compound & case & functional & remark & result \\
\hline
bare C54-phase TiSi$_{2}$(001) & surface Ti atom (bonded to 8 Si, and to 2 F and W of the adsorbate; 0.2 Å above the adsorbate-free surface's top heavy atom) beside intact adsorbed WF6, at a coverage of 0.64/nm² & r²SCAN on r²SCAN+rVV10 geometries & the thin slab distorts; the surface is metastable, as it has a lower form; at best metastable, as a reacted form is lower & Bader effective charge of titanium in the ground state 1.51 e; atoms-in-molecules (AIM) charge on Ti with the core vacancy present and its charge counted 1.12 e \\
TiN(111), with a full layer of NH in the places of the next N & surface Ti atom (bonded to 6 N; 3.5 Å below the surface's top heavy atom; one of 12 alike) & r²SCAN on r²SCAN+rVV10 geometries & an idealized termination & Bader effective charge of titanium in the ground state 1.80 e; atoms-in-molecules (AIM) charge on Ti with the core vacancy present and its charge counted 1.42 e \\
pristine anatase TiO$_{2}$(101) & surface Ti atom (bonded to 4 O, and to 2 F of the adsorbate; 0.6 Å below the adsorbate-free surface's top heavy atom) beside reacted F2 (split into 2 × F (on Ti)), at a coverage of 0.86/nm² & r²SCAN on r²SCAN+rVV10 geometries & other products may be lower & Bader effective charge of titanium in the ground state 2.38 e \\